Computed values

compound & symmetry & functional & density [g/cm³] \\
\hline
Pb2O(OH)I & C2/m & r2SCAN+rVV10 & 6.38 \\